Relaxed structures from a DFT study of these cases:
- a 2-atom Zn cluster on bare wurtzite ZnO(10-10)
- a single Zn adatom on bare wurtzite ZnO(10-10)
- a 3-atom Zn cluster on bare wurtzite ZnO(10-10)
- a 4-atom Zn cluster on bare wurtzite ZnO(10-10)
- a 5-atom Zn cluster on bare wurtzite ZnO(10-10)
- a 6-atom Zn cluster on bare wurtzite ZnO(10-10)

They can include metastable forms and reference structures, such as a clean host or a free molecule. Learned potentials proposed many of the starting structures, and made any amorphous part.

A slab (O64Zn70), relaxed in r2SCAN+rVV10 with the first 64 atoms held:
134
Lattice="12.9027 0 0 0 10.3924 0 0 0 27.8" pbc="T T F"
O 1.607 1.972 2
O 4.833 1.972 2
O 8.059 1.972 2
O 11.284 1.972 2
O 1.607 7.168 2
O 4.833 7.168 2
O 8.059 7.168 2
O 11.284 7.168 2
Zn 1.607 0.163 2.344
Zn 4.833 0.163 2.344
Zn 8.059 0.163 2.344
Zn 11.284 0.163 2.344
Zn 1.607 5.359 2.344
Zn 4.833 5.359 2.344
Zn 8.059 5.359 2.344
Zn 11.284 5.359 2.344
Zn 3.22 2.578 2.815
Zn 6.446 2.578 2.815
Zn 9.671 2.578 2.815
Zn 12.897 2.578 2.815
Zn 3.22 7.774 2.815
Zn 6.446 7.774 2.815
Zn 9.671 7.774 2.815
Zn 12.897 7.774 2.815
O 3.22 4.541 2.964
O 6.446 4.541 2.964
O 9.671 4.541 2.964
O 12.897 4.541 2.964
O 3.22 9.737 2.964
O 6.446 9.737 2.964
O 9.671 9.737 2.964
O 12.897 9.737 2.964
O 3.22 1.941 4.765
O 6.446 1.941 4.765
O 9.671 1.941 4.765
O 12.897 1.941 4.765
O 3.22 7.137 4.765
O 6.446 7.137 4.765
O 9.671 7.137 4.765
O 12.897 7.137 4.765
Zn 3.22 5.179 4.878
Zn 6.446 5.179 4.878
Zn 9.671 5.179 4.878
Zn 12.897 5.179 4.878
Zn 3.22 10.376 4.878
Zn 6.446 10.376 4.878
Zn 9.671 10.376 4.878
Zn 12.897 10.376 4.878
Zn 1.607 2.556 5.675
Zn 4.833 2.556 5.675
Zn 8.059 2.556 5.675
Zn 11.284 2.556 5.675
Zn 1.607 7.752 5.675
Zn 4.833 7.752 5.675
Zn 8.059 7.752 5.675
Zn 11.284 7.752 5.675
O 1.607 4.53 5.758
O 4.833 4.53 5.758
O 8.059 4.53 5.758
O 11.284 4.53 5.758
O 1.607 9.726 5.758
O 4.833 9.726 5.758
O 8.059 9.726 5.758
O 11.284 9.726 5.758
O 1.6 1.934 7.549
O 11.291 1.934 7.549
O 4.823 1.941 7.568
O 8.069 1.941 7.568
Zn 1.614 5.176 7.61
Zn 4.841 5.167 7.637
Zn 8.049 5.167 7.638
Zn 11.277 5.176 7.61
O 1.596 7.139 7.559
O 4.811 7.144 7.587
O 8.081 7.144 7.587
O 11.295 7.139 7.559
Zn 1.614 10.359 7.619
Zn 4.837 10.354 7.64
Zn 8.056 10.354 7.64
Zn 11.277 10.359 7.619
Zn 6.446 2.574 8.448
Zn 12.897 2.549 8.487
Zn 3.191 2.583 8.459
Zn 9.701 2.583 8.459
O 12.897 4.519 8.494
O 3.211 4.553 8.544
O 9.679 4.553 8.543
Zn 3.174 7.761 8.511
Zn 6.446 7.778 8.452
Zn 9.717 7.761 8.512
Zn 12.897 7.763 8.51
O 3.213 9.727 8.541
O 9.678 9.727 8.542
O 12.897 9.731 8.522
O 6.445 4.541 8.568
O 6.446 9.74 8.566
O 3.197 1.945 10.339
O 9.696 1.946 10.34
Zn 12.897 5.142 10.323
O 6.446 1.94 10.374
O 12.897 1.95 10.353
Zn 3.238 5.18 10.434
Zn 9.65 5.181 10.434
O 6.445 7.139 10.38
O 12.897 7.106 10.351
O 3.137 7.15 10.43
O 9.753 7.151 10.431
Zn 12.896 10.348 10.374
Zn 3.235 10.359 10.429
Zn 9.658 10.36 10.431
Zn 6.444 5.166 10.524
Zn 6.446 10.358 10.524
Zn 4.811 2.743 10.968
Zn 8.082 2.742 10.968
Zn 4.799 7.925 10.981
Zn 8.091 7.926 10.982
O 1.603 4.473 11.306
O 11.287 4.476 11.305
O 4.81 4.562 11.325
O 8.079 4.562 11.323
O 1.6 9.731 11.332
O 4.812 9.748 11.317
O 8.079 9.748 11.317
O 11.292 9.731 11.336
Zn 1.601 2.538 11.356
Zn 11.291 2.541 11.358
Zn 1.543 7.78 11.465
Zn 11.349 7.78 11.465
Zn 1.571 0.622 12.885
Zn 11.321 0.626 12.886
Zn 1.302 5.412 12.966
Zn 11.587 5.416 12.965
Zn 12.9 7.355 13.463
Zn 12.897 9.659 14.274

A slab (O64Zn70), relaxed in r2SCAN+rVV10 with the first 64 atoms held:
134
Lattice="12.9027 0 0 0 10.3924 0 0 0 27.8" pbc="T T F"
O 1.607 1.972 2
O 4.833 1.972 2
O 8.059 1.972 2
O 11.284 1.972 2
O 1.607 7.168 2
O 4.833 7.168 2
O 8.059 7.168 2
O 11.284 7.168 2
Zn 1.607 0.163 2.344
Zn 4.833 0.163 2.344
Zn 8.059 0.163 2.344
Zn 11.284 0.163 2.344
Zn 1.607 5.359 2.344
Zn 4.833 5.359 2.344
Zn 8.059 5.359 2.344
Zn 11.284 5.359 2.344
Zn 3.22 2.578 2.815
Zn 6.446 2.578 2.815
Zn 9.671 2.578 2.815
Zn 12.897 2.578 2.815
Zn 3.22 7.774 2.815
Zn 6.446 7.774 2.815
Zn 9.671 7.774 2.815
Zn 12.897 7.774 2.815
O 3.22 4.541 2.964
O 6.446 4.541 2.964
O 9.671 4.541 2.964
O 12.897 4.541 2.964
O 3.22 9.737 2.964
O 6.446 9.737 2.964
O 9.671 9.737 2.964
O 12.897 9.737 2.964
O 3.22 1.941 4.765
O 6.446 1.941 4.765
O 9.671 1.941 4.765
O 12.897 1.941 4.765
O 3.22 7.137 4.765
O 6.446 7.137 4.765
O 9.671 7.137 4.765
O 12.897 7.137 4.765
Zn 3.22 5.179 4.878
Zn 6.446 5.179 4.878
Zn 9.671 5.179 4.878
Zn 12.897 5.179 4.878
Zn 3.22 10.376 4.878
Zn 6.446 10.376 4.878
Zn 9.671 10.376 4.878
Zn 12.897 10.376 4.878
Zn 1.607 2.556 5.675
Zn 4.833 2.556 5.675
Zn 8.059 2.556 5.675
Zn 11.284 2.556 5.675
Zn 1.607 7.752 5.675
Zn 4.833 7.752 5.675
Zn 8.059 7.752 5.675
Zn 11.284 7.752 5.675
O 1.607 4.53 5.758
O 4.833 4.53 5.758
O 8.059 4.53 5.758
O 11.284 4.53 5.758
O 1.607 9.726 5.758
O 4.833 9.726 5.758
O 8.059 9.726 5.758
O 11.284 9.726 5.758
O 1.614 1.936 7.551
O 4.826 1.936 7.551
O 8.049 1.944 7.569
O 11.294 1.944 7.569
Zn 1.602 5.176 7.612
Zn 4.838 5.176 7.612
Zn 8.066 5.167 7.64
Zn 11.276 5.168 7.639
O 1.618 7.138 7.557
O 4.822 7.139 7.557
O 8.038 7.144 7.586
O 11.305 7.145 7.586
Zn 1.599 10.361 7.618
Zn 4.841 10.361 7.618
Zn 8.066 10.357 7.638
Zn 11.277 10.356 7.638
Zn 3.22 2.549 8.491
Zn 0.023 2.587 8.461
Zn 6.417 2.588 8.46
Zn 9.672 2.578 8.452
O 3.22 4.518 8.502
O 0.004 4.556 8.548
O 6.435 4.556 8.55
Zn 0.04 7.761 8.511
Zn 3.22 7.764 8.511
Zn 6.4 7.76 8.51
Zn 9.671 7.779 8.455
O 3.22 9.734 8.516
O 6.442 9.727 8.534
O 12.901 9.728 8.535
O 9.671 4.545 8.569
O 9.672 9.743 8.568
O 0.018 1.952 10.345
O 6.423 1.952 10.344
Zn 3.22 5.145 10.332
O 3.22 7.107 10.347
O 9.672 1.944 10.377
O 3.219 1.952 10.361
Zn 6.458 5.183 10.445
Zn 12.883 5.182 10.442
O 9.671 7.146 10.384
O 0.075 7.153 10.428
O 6.365 7.153 10.428
Zn 3.219 10.348 10.369
Zn 6.469 10.365 10.415
Zn 12.876 10.364 10.418
Zn 9.671 5.173 10.526
Zn 9.672 10.362 10.527
Zn 8.038 2.748 10.974
Zn 11.306 2.748 10.975
Zn 8.022 7.93 10.986
Zn 11.32 7.93 10.986
O 1.612 4.483 11.324
O 4.826 4.481 11.327
O 8.037 4.568 11.326
O 11.305 4.568 11.326
O 1.608 9.729 11.313
O 4.833 9.733 11.31
O 8.038 9.754 11.319
O 11.306 9.754 11.319
Zn 1.615 2.548 11.361
Zn 4.825 2.546 11.357
Zn 1.67 7.776 11.472
Zn 4.77 7.779 11.467
Zn 1.611 0.594 12.869
Zn 4.833 0.593 12.868
Zn 4.505 5.435 12.986
Zn 1.919 5.462 12.973
Zn 3.233 7.427 13.462
Zn 3.223 9.739 14.326

A slab (O64Zn70), relaxed in PBEsol with the first 64 atoms held:
134
Lattice="12.9027 0 0 0 10.3924 0 0 0 27.8" pbc="T T F"
O 1.607 1.972 2
O 4.833 1.972 2
O 8.059 1.972 2
O 11.284 1.972 2
O 1.607 7.168 2
O 4.833 7.168 2
O 8.059 7.168 2
O 11.284 7.168 2
Zn 1.607 0.163 2.344
Zn 4.833 0.163 2.344
Zn 8.059 0.163 2.344
Zn 11.284 0.163 2.344
Zn 1.607 5.359 2.344
Zn 4.833 5.359 2.344
Zn 8.059 5.359 2.344
Zn 11.284 5.359 2.344
Zn 3.22 2.578 2.815
Zn 6.446 2.578 2.815
Zn 9.671 2.578 2.815
Zn 12.897 2.578 2.815
Zn 3.22 7.774 2.815
Zn 6.446 7.774 2.815
Zn 9.671 7.774 2.815
Zn 12.897 7.774 2.815
O 3.22 4.541 2.964
O 6.446 4.541 2.964
O 9.671 4.541 2.964
O 12.897 4.541 2.964
O 3.22 9.737 2.964
O 6.446 9.737 2.964
O 9.671 9.737 2.964
O 12.897 9.737 2.964
O 3.22 1.941 4.765
O 6.446 1.941 4.765
O 9.671 1.941 4.765
O 12.897 1.941 4.765
O 3.22 7.137 4.765
O 6.446 7.137 4.765
O 9.671 7.137 4.765
O 12.897 7.137 4.765
Zn 3.22 5.179 4.878
Zn 6.446 5.179 4.878
Zn 9.671 5.179 4.878
Zn 12.897 5.179 4.878
Zn 3.22 10.376 4.878
Zn 6.446 10.376 4.878
Zn 9.671 10.376 4.878
Zn 12.897 10.376 4.878
Zn 1.607 2.556 5.675
Zn 4.833 2.556 5.675
Zn 8.059 2.556 5.675
Zn 11.284 2.556 5.675
Zn 1.607 7.752 5.675
Zn 4.833 7.752 5.675
Zn 8.059 7.752 5.675
Zn 11.284 7.752 5.675
O 1.607 4.53 5.758
O 4.833 4.53 5.758
O 8.059 4.53 5.758
O 11.284 4.53 5.758
O 1.607 9.726 5.758
O 4.833 9.726 5.758
O 8.059 9.726 5.758
O 11.284 9.726 5.758
O 4.855 1.943 7.592
O 8.036 1.932 7.558
O 1.621 1.952 7.583
O 11.287 1.95 7.575
Zn 1.621 5.167 7.64
Zn 4.847 5.162 7.648
Zn 8.042 5.17 7.621
Zn 11.28 5.168 7.62
O 1.604 7.144 7.586
O 4.856 7.143 7.591
O 8.051 7.133 7.558
O 11.276 7.132 7.556
Zn 1.637 10.369 7.619
Zn 4.824 10.354 7.649
Zn 8.011 10.354 7.617
Zn 11.286 10.372 7.604
Zn 12.9 2.601 8.442
Zn 3.244 2.594 8.468
Zn 6.476 2.573 8.534
Zn 9.636 2.558 8.453
O 9.665 4.525 8.548
Zn 3.233 7.78 8.456
Zn 6.485 7.768 8.524
Zn 9.662 7.762 8.481
Zn 12.863 7.765 8.468
O 0.009 9.74 8.522
O 9.66 9.73 8.475
O 6.463 4.546 8.601
O 3.227 4.558 8.592
O 12.888 4.561 8.578
O 6.43 9.74 8.594
O 3.204 9.751 8.622
O 9.645 1.939 10.343
O 9.66 7.131 10.332
Zn 9.638 10.336 10.317
O 0.016 1.955 10.392
O 3.22 1.952 10.416
Zn 9.629 5.172 10.38
O 6.516 7.136 10.438
O 3.232 7.179 10.408
O 12.837 7.2 10.401
Zn 12.874 10.38 10.353
Zn 6.412 0 10.5
O 6.505 1.973 10.455
Zn 0.011 5.232 10.46
Zn 3.243 5.201 10.537
Zn 6.457 5.159 10.507
Zn 3.23 10.384 10.544
Zn 11.256 2.683 10.985
Zn 1.621 2.832 10.976
Zn 4.863 2.772 11.002
Zn 1.589 7.926 10.98
Zn 4.895 7.962 10.994
O 11.261 9.768 11.228
O 8.057 9.746 11.325
O 11.283 4.538 11.382
O 1.591 4.636 11.361
O 4.849 4.586 11.38
Zn 8.096 7.801 11.45
Zn 11.219 7.79 11.393
O 4.823 9.771 11.392
Zn 8.116 2.508 11.517
O 8.08 4.477 11.472
O 1.546 9.782 11.47
Zn 8.699 0.449 12.917
Zn 10.969 5.619 13.018
Zn 8.421 5.677 12.977
Zn 0.453 10.06 13.109
Zn 10.963 9.778 13.34
Zn 9.678 7.685 13.458

A slab (O64Zn70), relaxed in rev-vdW-DF2 with the first 64 atoms held:
134
Lattice="12.9027 0 0 0 10.3924 0 0 0 27.8" pbc="T T F"
O 1.607 1.972 2
O 4.833 1.972 2
O 8.059 1.972 2
O 11.284 1.972 2
O 1.607 7.168 2
O 4.833 7.168 2
O 8.059 7.168 2
O 11.284 7.168 2
Zn 1.607 0.163 2.344
Zn 4.833 0.163 2.344
Zn 8.059 0.163 2.344
Zn 11.284 0.163 2.344
Zn 1.607 5.359 2.344
Zn 4.833 5.359 2.344
Zn 8.059 5.359 2.344
Zn 11.284 5.359 2.344
Zn 3.22 2.578 2.815
Zn 6.446 2.578 2.815
Zn 9.671 2.578 2.815
Zn 12.897 2.578 2.815
Zn 3.22 7.774 2.815
Zn 6.446 7.774 2.815
Zn 9.671 7.774 2.815
Zn 12.897 7.774 2.815
O 3.22 4.541 2.964
O 6.446 4.541 2.964
O 9.671 4.541 2.964
O 12.897 4.541 2.964
O 3.22 9.737 2.964
O 6.446 9.737 2.964
O 9.671 9.737 2.964
O 12.897 9.737 2.964
O 3.22 1.941 4.765
O 6.446 1.941 4.765
O 9.671 1.941 4.765
O 12.897 1.941 4.765
O 3.22 7.137 4.765
O 6.446 7.137 4.765
O 9.671 7.137 4.765
O 12.897 7.137 4.765
Zn 3.22 5.179 4.878
Zn 6.446 5.179 4.878
Zn 9.671 5.179 4.878
Zn 12.897 5.179 4.878
Zn 3.22 10.376 4.878
Zn 6.446 10.376 4.878
Zn 9.671 10.376 4.878
Zn 12.897 10.376 4.878
Zn 1.607 2.556 5.675
Zn 4.833 2.556 5.675
Zn 8.059 2.556 5.675
Zn 11.284 2.556 5.675
Zn 1.607 7.752 5.675
Zn 4.833 7.752 5.675
Zn 8.059 7.752 5.675
Zn 11.284 7.752 5.675
O 1.607 4.53 5.758
O 4.833 4.53 5.758
O 8.059 4.53 5.758
O 11.284 4.53 5.758
O 1.607 9.726 5.758
O 4.833 9.726 5.758
O 8.059 9.726 5.758
O 11.284 9.726 5.758
O 1.622 1.95 7.601
O 4.852 1.943 7.612
O 8.036 1.931 7.576
O 11.285 1.949 7.595
Zn 8.041 5.159 7.645
Zn 11.281 5.156 7.645
O 1.604 7.145 7.607
O 4.856 7.144 7.612
O 8.053 7.134 7.58
O 11.275 7.131 7.576
Zn 8.016 10.341 7.644
Zn 1.636 10.354 7.648
Zn 11.285 10.359 7.63
Zn 1.622 5.157 7.666
Zn 4.843 5.153 7.674
Zn 4.825 10.344 7.676
Zn 9.636 2.542 8.513
Zn 3.241 2.578 8.529
Zn 12.901 2.583 8.499
Zn 9.664 7.743 8.546
Zn 12.862 7.749 8.529
Zn 3.232 7.768 8.517
O 9.663 9.727 8.538
Zn 6.474 2.557 8.586
O 9.665 4.523 8.598
O 12.89 4.557 8.629
Zn 6.485 7.752 8.583
O 0.005 9.737 8.581
O 6.433 9.738 8.65
O 6.46 4.544 8.652
O 3.225 4.556 8.651
O 3.206 9.751 8.679
O 9.634 1.93 10.418
O 9.662 7.132 10.416
Zn 9.644 10.312 10.403
Zn 12.871 10.352 10.438
O 0.017 1.943 10.46
O 3.219 1.949 10.492
O 6.504 1.966 10.519
Zn 0.003 5.212 10.532
Zn 9.634 5.161 10.452
O 6.521 7.133 10.514
O 3.234 7.174 10.481
O 12.832 7.193 10.476
Zn 6.457 5.144 10.576
Zn 3.242 5.185 10.618
Zn 3.228 10.368 10.626
Zn 6.421 10.372 10.576
Zn 4.867 2.745 11.149
Zn 11.252 2.654 11.105
Zn 1.615 2.804 11.129
Zn 1.586 7.892 11.126
Zn 4.898 7.935 11.146
O 8.067 9.743 11.448
O 11.263 9.776 11.373
O 11.276 4.526 11.479
O 1.584 4.631 11.474
O 4.853 4.581 11.493
Zn 11.219 7.778 11.512
O 4.827 9.768 11.506
Zn 8.108 2.511 11.612
O 8.086 4.487 11.563
Zn 8.102 7.785 11.565
O 1.542 9.769 11.577
Zn 8.664 0.483 13.081
Zn 8.399 5.639 13.151
Zn 11.008 5.565 13.202
Zn 0.514 10.123 13.293
Zn 10.974 9.809 13.523
Zn 9.688 7.677 13.614

A slab (O64Zn70), relaxed in PBEsol with the first 64 atoms held:
134
Lattice="12.9027 0 0 0 10.3924 0 0 0 27.8" pbc="T T F"
O 1.607 1.972 2
O 4.833 1.972 2
O 8.059 1.972 2
O 11.284 1.972 2
O 1.607 7.168 2
O 4.833 7.168 2
O 8.059 7.168 2
O 11.284 7.168 2
Zn 1.607 0.163 2.344
Zn 4.833 0.163 2.344
Zn 8.059 0.163 2.344
Zn 11.284 0.163 2.344
Zn 1.607 5.359 2.344
Zn 4.833 5.359 2.344
Zn 8.059 5.359 2.344
Zn 11.284 5.359 2.344
Zn 3.22 2.578 2.815
Zn 6.446 2.578 2.815
Zn 9.671 2.578 2.815
Zn 12.897 2.578 2.815
Zn 3.22 7.774 2.815
Zn 6.446 7.774 2.815
Zn 9.671 7.774 2.815
Zn 12.897 7.774 2.815
O 3.22 4.541 2.964
O 6.446 4.541 2.964
O 9.671 4.541 2.964
O 12.897 4.541 2.964
O 3.22 9.737 2.964
O 6.446 9.737 2.964
O 9.671 9.737 2.964
O 12.897 9.737 2.964
O 3.22 1.941 4.765
O 6.446 1.941 4.765
O 9.671 1.941 4.765
O 12.897 1.941 4.765
O 3.22 7.137 4.765
O 6.446 7.137 4.765
O 9.671 7.137 4.765
O 12.897 7.137 4.765
Zn 3.22 5.179 4.878
Zn 6.446 5.179 4.878
Zn 9.671 5.179 4.878
Zn 12.897 5.179 4.878
Zn 3.22 10.376 4.878
Zn 6.446 10.376 4.878
Zn 9.671 10.376 4.878
Zn 12.897 10.376 4.878
Zn 1.607 2.556 5.675
Zn 4.833 2.556 5.675
Zn 8.059 2.556 5.675
Zn 11.284 2.556 5.675
Zn 1.607 7.752 5.675
Zn 4.833 7.752 5.675
Zn 8.059 7.752 5.675
Zn 11.284 7.752 5.675
O 1.607 4.53 5.758
O 4.833 4.53 5.758
O 8.059 4.53 5.758
O 11.284 4.53 5.758
O 1.607 9.726 5.758
O 4.833 9.726 5.758
O 8.059 9.726 5.758
O 11.284 9.726 5.758
O 1.602 1.935 7.553
O 4.824 1.941 7.57
O 8.067 1.941 7.57
O 11.289 1.935 7.553
Zn 1.613 5.176 7.617
Zn 4.84 5.167 7.642
Zn 8.052 5.167 7.643
Zn 11.278 5.176 7.617
O 1.596 7.14 7.564
O 4.81 7.144 7.589
O 8.081 7.144 7.589
O 11.295 7.14 7.564
Zn 1.613 10.357 7.626
Zn 4.836 10.353 7.644
Zn 8.055 10.353 7.644
Zn 11.278 10.357 7.626
Zn 3.194 2.581 8.469
Zn 6.445 2.577 8.454
Zn 9.697 2.581 8.468
Zn 12.897 2.551 8.488
O 12.897 4.523 8.514
Zn 3.176 7.763 8.52
Zn 6.446 7.777 8.458
Zn 9.716 7.762 8.52
Zn 12.897 7.759 8.527
O 12.897 9.73 8.533
O 6.446 4.544 8.577
O 3.211 4.552 8.556
O 9.68 4.552 8.557
O 3.215 9.731 8.554
O 6.446 9.741 8.573
O 9.676 9.73 8.554
O 3.205 1.945 10.356
O 6.445 1.939 10.382
O 9.685 1.944 10.356
O 12.896 1.946 10.356
Zn 12.897 5.144 10.351
O 3.141 7.149 10.443
O 6.446 7.14 10.389
O 9.75 7.149 10.443
O 12.897 7.108 10.375
Zn 12.897 10.341 10.392
Zn 3.24 10.36 10.45
Zn 9.651 10.359 10.449
Zn 3.245 5.181 10.452
Zn 6.446 5.171 10.537
Zn 9.646 5.18 10.452
Zn 6.446 10.359 10.535
Zn 4.817 2.763 10.963
Zn 8.073 2.763 10.963
Zn 4.801 7.942 10.975
Zn 8.091 7.942 10.976
Zn 1.6 2.541 11.349
Zn 11.29 2.54 11.349
O 1.611 4.473 11.332
O 11.28 4.472 11.333
O 1.605 9.728 11.347
O 11.286 9.727 11.345
O 4.818 9.756 11.344
O 8.073 9.756 11.345
O 4.816 4.573 11.354
O 8.076 4.573 11.355
Zn 1.55 7.779 11.489
Zn 11.341 7.778 11.491
Zn 1.53 0.639 12.897
Zn 11.36 0.636 12.896
Zn 1.297 5.457 12.975
Zn 11.594 5.458 12.974
Zn 12.898 7.401 13.488
Zn 12.897 9.687 14.316

A slab (O64Zn70), relaxed in rev-vdW-DF2 with the first 64 atoms held:
134
Lattice="12.9027 0 0 0 10.3924 0 0 0 27.8" pbc="T T F"
O 1.607 1.972 2
O 4.833 1.972 2
O 8.059 1.972 2
O 11.284 1.972 2
O 1.607 7.168 2
O 4.833 7.168 2
O 8.059 7.168 2
O 11.284 7.168 2
Zn 1.607 0.163 2.344
Zn 4.833 0.163 2.344
Zn 8.059 0.163 2.344
Zn 11.284 0.163 2.344
Zn 1.607 5.359 2.344
Zn 4.833 5.359 2.344
Zn 8.059 5.359 2.344
Zn 11.284 5.359 2.344
Zn 3.22 2.578 2.815
Zn 6.446 2.578 2.815
Zn 9.671 2.578 2.815
Zn 12.897 2.578 2.815
Zn 3.22 7.774 2.815
Zn 6.446 7.774 2.815
Zn 9.671 7.774 2.815
Zn 12.897 7.774 2.815
O 3.22 4.541 2.964
O 6.446 4.541 2.964
O 9.671 4.541 2.964
O 12.897 4.541 2.964
O 3.22 9.737 2.964
O 6.446 9.737 2.964
O 9.671 9.737 2.964
O 12.897 9.737 2.964
O 3.22 1.941 4.765
O 6.446 1.941 4.765
O 9.671 1.941 4.765
O 12.897 1.941 4.765
O 3.22 7.137 4.765
O 6.446 7.137 4.765
O 9.671 7.137 4.765
O 12.897 7.137 4.765
Zn 3.22 5.179 4.878
Zn 6.446 5.179 4.878
Zn 9.671 5.179 4.878
Zn 12.897 5.179 4.878
Zn 3.22 10.376 4.878
Zn 6.446 10.376 4.878
Zn 9.671 10.376 4.878
Zn 12.897 10.376 4.878
Zn 1.607 2.556 5.675
Zn 4.833 2.556 5.675
Zn 8.059 2.556 5.675
Zn 11.284 2.556 5.675
Zn 1.607 7.752 5.675
Zn 4.833 7.752 5.675
Zn 8.059 7.752 5.675
Zn 11.284 7.752 5.675
O 1.607 4.53 5.758
O 4.833 4.53 5.758
O 8.059 4.53 5.758
O 11.284 4.53 5.758
O 1.607 9.726 5.758
O 4.833 9.726 5.758
O 8.059 9.726 5.758
O 11.284 9.726 5.758
O 1.6 1.938 7.577
O 4.827 1.943 7.592
O 8.065 1.943 7.592
O 11.291 1.938 7.577
Zn 1.613 5.165 7.641
Zn 11.279 5.165 7.641
O 1.597 7.141 7.585
O 4.816 7.145 7.611
O 8.076 7.145 7.611
O 11.295 7.141 7.585
Zn 1.612 10.349 7.648
Zn 11.279 10.349 7.648
Zn 4.843 5.157 7.667
Zn 8.048 5.157 7.667
Zn 4.842 10.345 7.667
Zn 8.049 10.345 7.667
Zn 3.196 2.572 8.519
Zn 6.446 2.567 8.516
Zn 9.695 2.572 8.519
Zn 6.446 7.769 8.521
Zn 12.897 2.539 8.551
O 6.446 4.548 8.644
O 12.897 4.525 8.575
O 3.212 4.555 8.615
O 9.679 4.555 8.615
Zn 3.18 7.748 8.568
Zn 9.711 7.748 8.568
Zn 12.897 7.752 8.573
O 3.216 9.729 8.602
O 6.446 9.746 8.645
O 9.675 9.729 8.602
O 12.897 9.737 8.596
O 3.204 1.946 10.424
O 9.688 1.946 10.424
O 12.897 1.95 10.444
Zn 12.897 5.142 10.43
O 12.897 7.119 10.441
O 6.446 1.944 10.462
Zn 3.238 5.171 10.528
Zn 9.654 5.171 10.529
O 6.446 7.146 10.472
O 3.145 7.153 10.51
O 9.746 7.153 10.51
Zn 3.241 10.347 10.507
Zn 9.651 10.346 10.506
Zn 12.897 10.334 10.478
Zn 6.446 5.165 10.626
Zn 6.446 10.354 10.63
Zn 4.813 2.746 11.108
Zn 8.078 2.746 11.108
Zn 4.8 7.931 11.125
Zn 8.092 7.931 11.125
Zn 1.604 2.554 11.44
Zn 11.287 2.552 11.441
O 1.602 4.496 11.452
O 11.291 4.494 11.452
O 4.809 4.576 11.472
O 8.083 4.575 11.472
O 1.609 9.753 11.464
O 4.808 9.765 11.471
O 8.084 9.765 11.471
O 11.282 9.752 11.463
Zn 1.552 7.79 11.561
Zn 11.339 7.789 11.563
Zn 1.665 0.658 13.068
Zn 11.225 0.655 13.067
Zn 1.339 5.428 13.178
Zn 11.551 5.431 13.177
Zn 12.898 7.432 13.594
Zn 12.896 9.756 14.523
